Task: estimate the PBE+D3(BJ) result for a sheet of ordered Ge0.5Sn0.5I2 (+0.75% biaxial strain in its plane).
Answer: theoretical energy band gap 1.83 eV

Task: estimate the rVV10 result for Pd2SnGe [Pmn21].
Answer: atomic volume 18.9 Å³ per atom